First-principles data

Compound	System	Functional	Remark	Result
a free-standing (011) film of 3 cation layers cut from polar orthorhombic (Pca21) ZrO2	polar axis c, bare, faces named by its polarization as cut	r2SCAN on r2SCAN+rVV10 geometries	not checked against measurements; the film left that phase as it relaxed, and what it became depends on the search	slab energy in excess of the bulk crystal divided by the total area of both surfaces 1.423 J/m2; energy with respect to the bulk monoclinic (P21/c) phase 1170.0 meV per cation; vacuum level difference between the polar faces (positive minus negative) -1.33 eV
a free-standing (111) film of 5 cation layers cut from polar orthorhombic (Pca21) HfO2	polar axis c, with 1 HCl taken up on each face per 45 Å² cell	r2SCAN+rVV10	not checked against measurements; includes the effect of the field from its faces' net charge	slab energy in excess of the bulk crystal and free HCl at 0 K, divided by the total area of both surfaces 1.038 J/m2; relative energy ΔE taking the bulk m-phase (P21/c) and isolated HCl at 0 K as zero 335.9 meV per cation; total-energy change on adsorption per HCl added to the pristine slab (negative if stabilizing) -2.032 eV
a free-standing (011) film of 3 cation layers cut from antipolar orthorhombic (Pbca) Hf0.5Zr0.5O2	indexed on a 10.0 × 5.2 × 5.1 Å cell, Hf and Zr in alternate planes, bare	r2SCAN+rVV10	not checked against measurements; the film left that phase as it relaxed, and what it became depends on the search	slab energy in excess of the bulk crystal divided by the total area of both surfaces 1.743 J/m2; energy with respect to the bulk monoclinic (P21/c) phase 1345.3 meV per cation; absolute vacuum-level difference between the two surfaces 0.63 eV